{"formula": "ordered Cs0.5Rb0.5MgP", "sg": "#99", "xc": "r²SCAN", "mean electron mass [electron masses]": 0.44}
{"formula": "Sr2Ir3CuGa4", "sg": "#115", "case": "substitutional Ca on the Sr site (Ca_{Sr}), 10% Ca doping", "xc": "r²SCAN", "lattice constant a [Å]": 4.288, "lattice constant c [Å]": 10.27, "mean distance from the doped site to its 16 nearest neighbours [Å]": 3.292, "change in volume per atom [%]": -0.500}